crystal & symmetry & system & functional & remark & result \\
\hline
the gas-phase silylation Cu(iPr-amd) + SiHCl3 → Cu(SiCl3) + HiPr-amd & - & HiPr-amd: N,N'-diisopropylacetamidine, iPr-amd: N,N'-diisopropylacetamidinate & PW6B95-D3(BJ)//ωB97X-D3(BJ) & not checked against measurements & reaction enthalpy ΔH$_r$ (298 K) -23.8 kJ mol⁻¹ \\
transition state of the gas-phase protolysis SiCl(CH3)3 + CH3C(O)OH → Si(CH3)3(OC(CH3)(O)) + HCl & - & singlet PES & ωB97X-D3(BJ) & - & imag. freq. (abs. value) 148 cm-1; Hirshfeld group charge Q of the atoms originating from the first reactant -0.18 e \\
amorphous Ga-Zn oxide (Ga:Zn = 1:1) & - & Ga atom (bonded to 4 O; 3.86 Å from the defect) at interstitial H (charge -1; as H on metal; nearest metals Zn at 1.6 Å, Zn at 1.6 Å, Ga at 2.7 Å, Ga at 3.0 Å and Ga at 3.4 Å) & r2SCAN & such values missed their lab check; a learned potential made the glass; usually not the lowest form at this charge; includes a lasting rearrangement of the glass & NQCC C_Q for Ga-71 8.0 MHz; electric-field-gradient (EFG) asymmetry η 0.36 \\
dimolybdenum carbide (Mo$_2$C) & Pbcn, no. 60 & vacancy-assisted tantalum migration, replacing molybdenum, paired with a molybdenum vacancy, axes a < c < b, rich limits from the pure elements or spontaneous vacancy formation, competing compounds not considered & PBEsol on r2SCAN geometries & the same calculation in r2SCAN missed its lab check; diffusion in real samples may be far faster & Q with thermal equilibrium vacancies (Mo-rich limit) 5.67 eV; Q with thermal equilibrium vacancies (C-rich limit) 5.36 eV \\
alpha-beryllium oxide & - & vacancy-assisted diffusion of substitutional cadmium on beryllium sites, path: the lowest for long-range travel within one plane, charge -2 & r2SCAN & not checked against measurements & activation energy for migration 2.12 eV \\
tetragonal SrTiO3 & I4/mcm & Al on Ti's site next to F on O's site, charge +1, spin 1/2, on the O site with 4 Sr and 2 Ti at a mean 2.49 Å, about C1 symmetry, nucleus: O with 2 Ti at 1.94 to 1.99 Å and 3 Sr at 2.62 to 2.83 Å, 2.83 Å from the atom with the most spin & r2SCAN on HSE06 geometries & some of the distortion may be the host's own & C$_Q$(¹⁷O) -1.17 MHz; atomic spin population (Voronoi partitioning) 0.043 electrons \\
gaseous SiCl3(hfac)⁻ & - & doublet, anion of: trichloro(hexafluoroacetylacetonato)silane & ωB97X-D3(BJ) & - & zero-point vibrational energy 1.969 eV \\
Al(acac)(CH$_3$)$_2$(a) = Al(acac)(CH$_3$)(a) + CH$_3$(a) on Ni(111) & - & acac: acetylacetonate & optB88-vdW//rev-vdW-DF2 & this method puts whole depositions too far uphill; a pose with a barely broken bond is lower & ΔE$_{rxn}$ (species adsorbed separately) -0.57 eV \\
the reaction CF* → C* + F* on Ru(0001) precovered with 5.9 N per nm² & - & 1.02 nm² cell & r2SCAN+rVV10//rev-vdW-DF2 & the same calculation in rev-vdW-DF2 missed its lab check on clean surfaces' barriers & E$_{TS}$ − E$_{IS}$, with the adsorbed reactant as initial state 1.56 eV; E$_{TS}$ − E(separately adsorbed products) 1.19 eV; ΔE$_{TS}$ relative to the clean surface (gas-phase reference for both) 1.19 eV \\
amorphous gallium zinc oxide with an atomic Ga:Zn ratio of 1:5 & - & Ga atom (bonded to 4 O at 1.84 to 1.88 Å), quenched sample no. 4, free of defects & r2SCAN & such values missed their lab check; a learned potential made the glass & NQCC C_Q for Ga-71 7.4 MHz; electric-field-gradient (EFG) asymmetry η 0.54 \\
B-for-Ta substitution in amorphous Ta$_{50}$N$_{32}$O$_{18}$ & - & site average & RPBE on r2SCAN geometries & not checked against measurements; a learned potential made the glass; only 2 sites gave a value; sites were chosen for an easy hop of the host's atom & migration energy for exchange with a neighbouring Ta vacancy 1.28 eV \\
wurtzite AlN & P63mc & Si on Al's site next to Ti on Al's site, charge 0, spin 1, about C1 symmetry, nucleus: N with 3 Al at 1.84 to 1.85 Å and 1 Ti at 2.18 Å, 2.18 Å from the atom with the most spin & r2SCAN on HSE06 geometries & in a test radical the isotropic part was over 25% off the all-electron value & isotropic ¹⁴N hfcc -1.40 MHz; ¹⁴N dipolar HFCC A$_{dip}$ (A∥ = A$_{iso}$ + 2A_dip) 0.24 MHz \\
NH$_2$ on Mo(321) with 10.8 preadsorbed F atoms per nm² & - & lateral cell area: 1.11 nm² & optB88-vdW//rev-vdW-DF2 & the same calculation in rev-vdW-DF2 missed its lab check on clean surfaces & formation energy (reference species: NH$_3$(g), H$_2$(g)) -0.75 eV; ΔΔE_ads vs. clean surface (positive = weaker binding) 1.00 eV \\
amorphous indium gallium oxide with an atomic In:Ga ratio of 2:1 & - & In atom (bonded to 6 O; 3.91 Å from the defect) at interstitial H (charge +1; as a hydroxyl; nearest metals Ga at 2.3 Å, In at 2.4 Å, Ga at 2.6 Å, In at 3.0 Å and In at 3.4 Å) & r2SCAN & not checked against measurements; a learned potential made the glass; without the cell's charged background, about 0.2 eV higher per unit of positive charge; with the core hole its sign may differ & initial-state In 1s binding energy relative to the average for indium in the defect-free film -0.28 eV; initial-state chemical shift of the In 1s XPS binding energy from the same atom's defect-free value 0.03 eV \\
α-cristobalite SiO$_2$(101) with a single-silanol density of 4.9 nm⁻² & - & band of the O-H stretch of weakly hydrogen-bonded OH bonded to Si (the higher in wavenumber of 2 such; 4 modes per cell), A$_{cell}$ = 1.6 nm² & PBEsol & not checked against measurements; rough, from few k-points & IR intensity per cell summed over both in-plane directions 1500 km/mol \\
P63mc GaN containing 1.2×10²¹ cm⁻³ of In_Ga substitutional defects (2.78% of Ga sites) & - & neutral dopants arranged periodically, fixed undoped r2SCAN cell, without spin-orbit interaction & HSE06 on r2SCAN geometries & this method missed its lab check & computed shift in bandgap energy from the undoped to the doped crystal (host-like band edges) -0.054 eV \\
zincblende indium phosphide & - & chromium hopping between interstitial positions, path: the lowest for long-range travel, charge +1 & PBEsol & the same calculation in r2SCAN missed its lab check & lowest principal value of the elastic dipole difference, saddle point minus orientation-averaged ground state (positive = expansive) -1.6 eV; intermediate principal component of the activation elastic dipole, saddle point minus orientation-averaged ground state (positive if it expands the crystal) 0.4 eV; ΔP$_{max}$, largest principal elastic dipole of the transition state after subtracting the orientation-averaged ground-state dipole (positive for dilatation of the crystal) 0.6 eV \\
cyclo[C(CH3)CH2CH2CH2CH2] adsorbed on Si-terminated HfSi(210) (axes b < c < a) & - & - & rev-vdW-DF2 & - & sum of net atomic Bader charges over the adsorbate -0.63 e; adsorption-induced work function change at a coverage of one adsorbate per 1.07 nm² -0.70 eV; highest-frequency harmonic mode of the adsorbate 2997 cm-1 \\
β-gallium oxide & C2/m, no. 12 & point defect Cr$_{Ga}$, charge +3, on the Ga site with 4 O at 1.84 to 1.87 Å, atom: Ga with 4 O at 1.81 to 1.98 Å, 3.1 Å from the defect & r2SCAN & - & QTAIM atomic charge of Ga in the ground state 1.92 e; defect-induced change in the Bader charge on gallium 0.01 e \\
initially bare GaAs(110), after adsorbing 8.9 HBr per nm² & - & 1.35 nm² cell & r2SCAN+rVV10 & a rebuilt layer, which a real surface needn't reach; from a provisional projection & average As-Ga back-bond ICOHP before surface modification (bonds that stay intact, surface As that receives 1 added H) -5.08 eV; mean ICOHP of the intact As–Ga back bonds after modification, for surface As bonded to 1 added H -5.03 eV \\
Zr(cyclo[C(CH3)CHCCHCH]) adsorbed on Al-terminated D023-ZrAl3(110) & - & - & rev-vdW-DF2 & this method missed its lab check & formation energy relative to Zr(s), CH$_4$(g) and H$_2$(g) 4.75 eV \\
rutile GeO2 & P42/mnm & As on Ge's site next to Si on Ge's site, charge 0, spin 1/2, about C2v symmetry, nucleus: Si with 6 O at 1.78 to 1.86 Å, part of the defect, 2.86 Å from the atom with the most spin & DD-PBE0 on HSE06 geometries & this charge is never the stable one & atomic spin population (Voronoi partitioning) 0.005 electrons \\
Ge–O bond cleavage in Ge(OH)$_3$-OSiH$_3$ (a cluster model of SiGe oxide) by aqueous OH⁻ & - & 2 additional explicit water molecules, 1 M etchant, associative mechanism & ωB97M-V/SMD//B3LYP-D4 & this method missed its lab check & ΔG‡(25 °C, largest rise from reactants or any earlier minimum) 33.2 kJ mol⁻¹; log10 of the Eyring rate constant per bond (s⁻¹) at 25 °C and 1 M etchant 7.0 \\
rutile titanium dioxide & P4$_2$/mnm, no. 136 & point defect Co$_{Ti}$, charge +1, spin 1, about C1 symmetry, nucleus: O with 3 Ti at 1.93 to 1.98 Å, 2.81 Å from the atom with the most spin & r2SCAN on HSE06 geometries & this charge is never the stable one; in a test radical the isotropic part was over 25% off the all-electron value & ¹⁷O isotropic hyperfine coupling constant -2.39 MHz; ¹⁷O dipolar hyperfine coupling T (A∥ = a$_{iso}$ + 2T) -1.96 MHz \\